Computed values

step AlF* + H* ⟶ HF* + Al* on the mixed Al/Ni-terminated NiAl(110) slab | harmonic transition-state theory on RPBE//rev-vdW-DF2 (remark: no saddle was found on the path) | 200 °C forward rate constant per site at unit coverages, log10(k/s⁻¹) -11.5 | 300 °C forward rate constant per site at unit coverages, log10(k/s⁻¹) -6.8 | 400 °C forward rate constant per site at unit coverages, log10(k/s⁻¹) -3.6